DFT results

r²SCAN+U gives Li6NiO4 [Pmmn] a heat of formation of -1.85 eV per atom.
r2SCAN gives alpha-Na2MgPb a heat of formation of -0.25 eV per atom.
r2SCAN gives Sc2IrGa [Fm-3m] a heat of formation of -0.86 eV per atom.
r2SCAN gives Zr2CoRh [Pmc2_1] a heat of formation of -0.52 eV per atom.
r2SCAN gives BaSrCu3AmO6 [P4mm] a heat of formation of -2.01 eV per atom.
r2SCAN predicts that YVFe10Co [Imm2] has a heat of formation of -0.05 eV per atom.
r²SCAN+rVV10 gives Cd3AsI2Br [Pm] a heat of formation of -0.56 eV per atom.
r2SCAN gives Li2AgInCl6 [R3] a heat of formation of -1.51 eV per atom.
r2SCAN predicts that Ag6AtCl5 [C2/m] has a heat of formation of -0.55 eV per atom.
r2SCAN gives HfVCAs [P-3m1] a heat of formation of -0.83 eV per atom.
r2SCAN predicts that EuNb2V2O11 [R-3m] has a heat of formation of -2.86 eV per atom.
r2SCAN predicts that Cu2Au3In [Cmmm] has a heat of formation of -0.08 eV per atom.
r2SCAN predicts that CaS [P6_3/mmc] has a heat of formation of -2.37 eV per atom. Experimentally, CaS (Fm-3m) has a formation enthalpy of -473.2 kJ/mol (298 K).
r2SCAN predicts that MoCrSi4 [C2/m] has a heat of formation of -0.34 eV per atom.
r²SCAN+rVV10 gives Rb2AgPuCl6 [I4/m] a heat of formation of -2.07 eV per atom.
r2SCAN predicts that CaCoGa3 [C2/m] has a heat of formation of -0.36 eV per atom.